Computed values

| formula | space group | system | theory | remark | magnetic moment per atom [μB/atom] | experiment |
|---|---|---|---|---|---|---|
| tetragonal Co3V | I4/mmm | (100) surface, 5.2 Å thick layer | DFT-LDA | doubtful | 0.47 | - |
| rhombohedral Co12IrFe | R-3 | - | WC | - | 1.57 | - |
| CoAg | P-6m2 | (11-20) surface, 4.1 Å film | DFT (PBE) | - | 0.89 | - |
| tetragonal AlZnMn2 | P4/mmm | - | DFT (PBEsol) | - | 1.27 | - |
| rhombohedral FePd (iron palladium) | R-3m | (11-20) surface, 6.8 Å thick layer | DFT (PBE) | - | 1.71 | - |
| orthorhombic Cu2SeSO8 | Amm2 | - | DFT-LDA | - | 0.12 | - |
| FePtNi | P1 | - | DFT (PBE) | - | 1.29 | - |
| monoclinic GdGaO3 (gadolinium orthogallate) | C2/m | - | r2SCAN+D3(BJ) | - | 1.40 | - |
| alpha′-CoFe | - | (110) surface, 11.9 Å thick layer | DFT (PBEsol) | - | 2.22 | - |
| rock-salt MnO | Fm-3m | - | PBE+U | not the ground state | 2.50 | - |
| α-manganese(II) telluride | - | (10-10) surface, 14.6 Å thick layer | DFT-LDA | not the ground state | 2.04 | - |
| D03 triiron aluminide | - | - | DFT-LDA | - | 1.43 | saturation moment per atom = 1.3 μB |
| Co2AgCu | Cm | - | r2SCAN meta-GGA | - | 0.90 | - |
| orthorhombic yttrium orthochromite | - | (100) surface, 5.5 Å thick layer | DFT (PBEsol) | not the ground state | 0.60 | - |
| cubic EuS (europium monosulfide) | Fm-3m | (001) surface, 11.4 Å thick layer | DFT (PBEsol) | - | 3.47 | - |
| rhombohedral Co3Ru4 | R-3m | (11-20) surface, 6.5 Å thick layer | r2SCAN meta-GGA | - | 0.88 | - |
| fcc cobalt metal | - | - | DFT (PBEsol) | - | 1.59 | saturation moment per atom = 1.7 μB (fcc, bulk phase value) |
| rhombohedral ordered FeNiAs0.5P0.5 | R-3m | (11-20) surface, 3.7 Å thick layer | PW91 | - | 0.72 | - |
| Ca3MnO4 | C2/m | (010) surface, 6.6 Å film | DFT (PBEsol) | - | 0.62 | - |
| 1T-chromium ditelluride | - | ultrathin sheet, 4L | rev-vdW-DF2 | - | 0.81 | - |
| CsCl-type CoBe | - | - | DFT (PBE) | - | 0.17 | - |
| monoclinic PtMnS4 | P2/m | ultrathin sheet, 2L | DFT-LDA | - | 0.49 | - |
| monoclinic NiCo2Ir | P21/m | - | DFT (PBE) | - | 1.09 | - |
| trigonal Rh3CoRu2 | P3m1 | - | DFT (PBEsol) | - | 0.25 | - |